Simulation summary

DFT-r2SCAN predicts that VRu4Ge3 [Im-3m] has a cell volume per atom of 13.5 A^3/atom. the study of a defect (r2SCAN, along one configuration coordinate) gives a K atom occupying a Sr lattice site (K_Sr) in La₂SrSe₄ [I-42d] a FWHM of the defect emission band at room temperature of 0.46 eV and a defect Huang-Rhys factor S of 38.2. derived from HSE06, and from the study of a defect (r2SCAN, against HSE06's band edges) predicts that interstitial H (Hᵢ) in Sc₂MgO₄ [Fd-3m] has an E_form(H⁺) at the H donor level of 2.67 eV. r2SCAN+U gives MoCrGaO₆ [P4₂nm] a G-modulus of 107 GPa and a Young's modulus of 276 GPa.